Aluminum-site yttrium neighboring aluminum-site yttrium in α-Al<sub>2</sub>O<sub>3</sub> [R-3c] (charge +1, spin 1/2, about C1 symmetry, nucleus: O with 2 Al at 1.87 to 1.95 Å and 2 Y at 2.13 to 2.24 Å, 2.23 Å from the atom with the most spin) was studied in DFT-HSE06, where its ¹⁷O principal hyperfine coupling constant (smallest in magnitude) equals -10.7 MHz, its intermediate-magnitude principal value of the ¹⁷O hyperfine tensor equals -11.3 MHz, its principal component of A(¹⁷O) with the largest absolute value equals -157 MHz and its core correction A<sub>1c</sub> to the ¹⁷O Fermi-contact hyperfine coupling equals 40.5 MHz.
Hafnium-site yttrium neighboring a silicon-on-hafnium antisite defect in tetragonal HfO<sub>4</sub>Si [I4<sub>1</sub>/amd] (charge -2, spin 1/2, about C1 symmetry, nucleus: O with 2 Si at 1.65 to 1.75 Å and 1 Hf at 2.31 Å, 1.75 Å from the atom with the most spin) was studied in DFT-HSE06, where its ¹⁷O principal hyperfine coupling constant (smallest in magnitude) equals -66.2 MHz, its intermediate-magnitude principal value of the ¹⁷O hyperfine tensor equals -66.4 MHz, its principal component of A(¹⁷O) with the largest absolute value equals -88.4 MHz and its core correction A<sub>1c</sub> to the ¹⁷O Fermi-contact hyperfine coupling equals 4.51 MHz.
Titanium-site iridium in rutile O<sub>2</sub>Ti (charge +1, spin 1, about D2h symmetry, nucleus: O with 3 Ti at 1.88 to 1.99 Å, 5.39 Å from the atom with the most spin, mean of 4 alike) was studied in DFT-HSE06, where its ¹⁷O principal hyperfine coupling constant (smallest in magnitude) equals 0.03 MHz, its intermediate-magnitude principal value of the ¹⁷O hyperfine tensor equals 0.16 MHz, its principal component of A(¹⁷O) with the largest absolute value equals -0.96 MHz and its core correction A<sub>1c</sub> to the ¹⁷O Fermi-contact hyperfine coupling equals 0.31 MHz.
Within DFT-HSE06, silicon-site phosphorus neighboring oxygen-site fluorine in orthorhombic N<sub>2</sub>OSi<sub>2</sub> [Cmc2<sub>1</sub>] (charge +1, spin 1/2, about C1 symmetry, nucleus: O with 2 Si at 1.61 to 1.63 Å, 4.11 Å from the atom with the most spin) is found to have a ¹⁷O principal hyperfine coupling constant (smallest in magnitude) of -2.76 MHz, an intermediate-magnitude principal value of the ¹⁷O hyperfine tensor of -2.83 MHz, a principal component of A(¹⁷O) with the largest absolute value of -5.90 MHz and a core correction A<sub>1c</sub> to the ¹⁷O Fermi-contact hyperfine coupling of 0.72 MHz.
The hydrogen interstitial neighboring oxygen-site sulfur in monoclinic HfO<sub>2</sub> [P2<sub>1</sub>/c] (charge 0, spin 1/2, on the O site with 3 Hf at a mean 2.08 Å, about C1 symmetry, nucleus: O with 3 Hf at 2.08 to 2.12 Å, 4.16 Å from the atom with the most spin) was studied in DFT-HSE06 (remark: this charge is never the stable one), where its ¹⁷O principal hyperfine coupling constant (smallest in magnitude) equals -10.3 MHz, its intermediate-magnitude principal value of the ¹⁷O hyperfine tensor equals -10.4 MHz, its principal component of A(¹⁷O) with the largest absolute value equals -23.6 MHz and its core correction A<sub>1c</sub> to the ¹⁷O Fermi-contact hyperfine coupling equals 3.41 MHz.
Tin-site gold in cassiterite (O<sub>2</sub>Sn) (charge -1, spin 1, about D2h symmetry, nucleus: O with 2 Sn at 2.02 Å and 1 Au at 2.16 Å, 2.16 Å from the atom with the most spin, mean of 4 alike) was studied in DFT-HSE06 (remark: the ground state is unsure), where its ¹⁷O principal hyperfine coupling constant (smallest in magnitude) equals -35.2 MHz, its intermediate-magnitude principal value of the ¹⁷O hyperfine tensor equals -35.6 MHz, its principal component of A(¹⁷O) with the largest absolute value equals -74.0 MHz and its core correction A<sub>1c</sub> to the ¹⁷O Fermi-contact hyperfine coupling equals 10.1 MHz.
Mg on Zr's site next to N on O's site in monoclinic ZrO2 [P21/c] (charge 0, spin 1/2, on the O site with 3 Zr at a mean 2.09 Å, about C1 symmetry, nucleus: O with 3 Zr at 2.03 to 2.14 Å, 2.67 Å from the atom with the most spin) was studied in DFT-HSE06, where its ¹⁷O principal hyperfine coupling constant (smallest in magnitude) equals -6.53 MHz, its intermediate-magnitude principal value of the ¹⁷O hyperfine tensor equals -6.62 MHz, its principal component of A(¹⁷O) with the largest absolute value equals -23.3 MHz and its core correction A<sub>1c</sub> to the ¹⁷O Fermi-contact hyperfine coupling equals 4.43 MHz.
Germanium-site hafnium in hexagonal GeO<sub>2</sub> (charge +1, spin 1/2, about C1 symmetry, nucleus: O with 2 Ge at 1.71 to 1.75 Å, 2.83 Å from the atom with the most spin) was studied in DFT-HSE06, where its ¹⁷O principal hyperfine coupling constant (smallest in magnitude) equals 7.70 MHz, its intermediate-magnitude principal value of the ¹⁷O hyperfine tensor equals 7.84 MHz, its principal component of A(¹⁷O) with the largest absolute value equals -10.8 MHz and its core correction A<sub>1c</sub> to the ¹⁷O Fermi-contact hyperfine coupling equals 5.03 MHz.
Within DFT-HSE06, the iridium interstitial in low quartz (O<sub>2</sub>Si) (charge +2, spin 1/2, about C1 symmetry, nucleus: O with 2 Si at 1.63 to 1.66 Å and 1 Ir at 2.47 Å, 2.47 Å from the atom with the most spin) is found to have a ¹⁷O principal hyperfine coupling constant (smallest in magnitude) of -58.0 MHz, an intermediate-magnitude principal value of the ¹⁷O hyperfine tensor of -58.1 MHz, a principal component of A(¹⁷O) with the largest absolute value of -89.9 MHz and a core correction A<sub>1c</sub> to the ¹⁷O Fermi-contact hyperfine coupling of 7.52 MHz.
Magnesium-site titanium neighboring magnesium-site gallium in MgO (charge 0, spin 1/2, about C2v symmetry, nucleus: O with 5 Mg at 2.09 to 2.13 Å and 1 Ti at 2.34 Å, 2.34 Å from the atom with the most spin, mean of 2 alike) was studied in DFT-HSE06 (remark: this charge is never the stable one), where its ¹⁷O principal hyperfine coupling constant (smallest in magnitude) equals -0.72 MHz, its intermediate-magnitude principal value of the ¹⁷O hyperfine tensor equals 0.83 MHz, its principal component of A(¹⁷O) with the largest absolute value equals 1.28 MHz and its core correction A<sub>1c</sub> to the ¹⁷O Fermi-contact hyperfine coupling equals -0.14 MHz.
Within DFT-HSE06, oxygen-site bromine in monoclinic Ga<sub>2</sub>O<sub>3</sub> (charge +2, spin 1/2, on the O site with 3 Ga at a mean 1.91 Å, about C1 symmetry, nucleus: O with 3 Ga at 1.93 to 2.16 Å, with the most spin) (remark: this charge is never the stable one) is found to have a ¹⁷O principal hyperfine coupling constant (smallest in magnitude) of 27.9 MHz, an intermediate-magnitude principal value of the ¹⁷O hyperfine tensor of 29.3 MHz, a principal component of A(¹⁷O) with the largest absolute value of -277 MHz and a core correction A<sub>1c</sub> to the ¹⁷O Fermi-contact hyperfine coupling of 88.2 MHz.
Oxygen-site nitrogen neighboring oxygen-site fluorine in zircon-type O<sub>4</sub>SiZr (charge -1, spin 1/2, about Cs symmetry, nucleus: O with 1 Si at 1.62 Å and 2 Zr at 2.14 to 2.27 Å, 2.27 Å from the atom with the most spin) was studied in DFT-HSE06 (remark: this charge is never the stable one), where its ¹⁷O principal hyperfine coupling constant (smallest in magnitude) equals 0.00 MHz, its intermediate-magnitude principal value of the ¹⁷O hyperfine tensor equals 2.15 MHz, its principal component of A(¹⁷O) with the largest absolute value equals 2.31 MHz and its core correction A<sub>1c</sub> to the ¹⁷O Fermi-contact hyperfine coupling equals 0.01 MHz.
Hafnium-site tantalum neighboring oxygen-site nitrogen in HfO<sub>4</sub>Zr [Pc] (polar orthorhombic phase, Hf and Zr in alternate (001) planes, charge +1, spin 1/2, on the O site with 2 Hf and 1 Zr at a mean 2.11 Å, about C1 symmetry, nucleus: O with 2 Zr at 2.03 to 2.15 Å and 1 Hf at 2.14 Å, 2.86 Å from the atom with the most spin) was studied in DFT-HSE06 (remark: this charge is never the stable one), where its ¹⁷O principal hyperfine coupling constant (smallest in magnitude) equals -3.66 MHz, its intermediate-magnitude principal value of the ¹⁷O hyperfine tensor equals -3.74 MHz, its principal component of A(¹⁷O) with the largest absolute value equals -13.5 MHz and its core correction A<sub>1c</sub> to the ¹⁷O Fermi-contact hyperfine coupling equals 2.49 MHz.
Within DFT-HSE06, lanthanum-site iron in hexagonal La<sub>2</sub>O<sub>3</sub> [P-3m1] (charge +3, spin 2, about C1 symmetry, nucleus: O with 1 Fe at 1.70 Å and 3 La at 2.65 to 2.94 Å, 1.7 Å from the atom with the most spin) (remark: this charge is never the stable one; a lower, rearranged state exists) is found to have a ¹⁷O principal hyperfine coupling constant (smallest in magnitude) of 10.0 MHz, an intermediate-magnitude principal value of the ¹⁷O hyperfine tensor of -18.5 MHz, a principal component of A(¹⁷O) with the largest absolute value of -20.0 MHz and a core correction A<sub>1c</sub> to the ¹⁷O Fermi-contact hyperfine coupling of 4.30 MHz.
Within DFT-HSE06, the hydrogen interstitial neighboring oxygen-site nitrogen in cubic O<sub>3</sub>Y<sub>2</sub> [Ia-3] (charge -1, spin 1/2, about C1 symmetry, nucleus: O with 4 Y at 2.22 to 2.29 Å, 2.25 Å from the atom with the most spin) (remark: this charge is never the stable one) is found to have a ¹⁷O principal hyperfine coupling constant (smallest in magnitude) of -10.4 MHz, an intermediate-magnitude principal value of the ¹⁷O hyperfine tensor of -10.8 MHz, a principal component of A(¹⁷O) with the largest absolute value of -20.6 MHz and a core correction A<sub>1c</sub> to the ¹⁷O Fermi-contact hyperfine coupling of 2.02 MHz.
Titanium-site rhodium in antiferrodistortive O<sub>3</sub>SrTi (charge 0, spin 1/2, about C1 symmetry, nucleus: O with 1 Ti at 1.95 Å, 1 Rh at 1.96 Å and 3 Sr at 2.68 to 2.76 Å, 1.96 Å from the atom with the most spin, mean of 2 alike) was studied in DFT-HSE06 (remark: some of the distortion may be the host's own), where its ¹⁷O principal hyperfine coupling constant (smallest in magnitude) equals 6.35 MHz, its intermediate-magnitude principal value of the ¹⁷O hyperfine tensor equals 7.54 MHz, its principal component of A(¹⁷O) with the largest absolute value equals -25.4 MHz and its core correction A<sub>1c</sub> to the ¹⁷O Fermi-contact hyperfine coupling equals 8.22 MHz.